First-principles data

r²SCAN gives RbMgAuSe2 [P2/c] a mean distance between the rubidium site and the 12 closest atoms of 3.828 Å.
HSE predicts that rhombohedral RbOsF6 [R-3m, rhombohedral] (remark: doubtful: two programs disagree under PBEsol) has a mean distance between the rubidium site and the 12 closest atoms of 3.130 Å.